Simulation summary

Q: What does r2SCAN+U give for NaMnCrF6 (P42nm)?
A: The ρ_calc is 3.58 g/cm3 and the energy above the lowest-energy combination of other phases is 6 meV per atom.
Measurements on NaMnCrF6 (P321) find a density of 3.52 g/cm³ (single crystal).

Q: What does r2SCAN+U+rVV10 give for Mo2VTiO6 (R3)?
A: The ρ_calc is 5.74 g/cm3.

Q: What does r2SCAN meta-GGA give for Mn2Ba2As3F (Imm2)?
A: The formation energy is -1.6 eV per atom.

Q: What does HSE06 hybrid DFT give for wurtzite MgS (P63mc)?
A: The magnetic moment is 0.0 μ_B/atom.

Task: estimate the r2SCAN+U result for NiVO5P (C2/c).
Answer: magnetic moment 0.5 μ_B/atom

Task: estimate the r2SCAN meta-GGA result for Au2Ag3Mg (R32).
Answer: magnetic moment 0.0 μ_B/atom

Q: What does r2SCAN+U give for Fe3Y2Ba3O12 (R3) (remark: the magnetic order is undecided)?
A: The magnetic moment is 0.0 μ_B/atom.

Q: What does r2SCAN meta-GGA give for AlAuV (P63/mmc)?
A: The bulk elastic modulus is 135 GPa.

Task: estimate the r2SCAN meta-GGA result for PuAsS (P4/nmm).
Answer: ρ_calc 9.09 g/cm3, energy above the lowest-energy combination of other phases -91 meV per atom, cohesive energy (E_coh) 4.65 eV per atom and Fermi-level density of states 0.17 per eV per atom

Task: estimate the HSEsol result for Na3Ba2SrP3 (P-62m).
Answer: formation energy -0.7 eV per atom

Q: What does r2SCAN meta-GGA give for K5IO6 (C2/m)?
A: The ρ_calc is 3.36 g/cm3, the energy above the lowest-energy combination of other phases is -101 meV per atom and the cohesive energy (E_coh) is 3.25 eV per atom.

Task: estimate the HSE06 hybrid DFT result for InCuRb2Br6 (Fm-3m).
Answer: theoretical Eg^dir 0.47 eV

Q: What does r2SCAN meta-GGA give for MgHAsO4 (Pm)?
A: The modulus of rigidity (G) is 109 GPa and the Young modulus is 262 GPa.

Q: What does r2SCAN+U give for CrO (P42/m)?
A: The magnetic moment is 0.5 μ_B/atom.

Q: What does r2SCAN meta-GGA give for Eu2CN2Cl2 (C2/m)?
A: The bulk elastic modulus is 48 GPa.

Task: estimate the r2SCAN meta-GGA result for EuNbO4 (C2/c).
Answer: cell volume per atom 13 Å³ per atom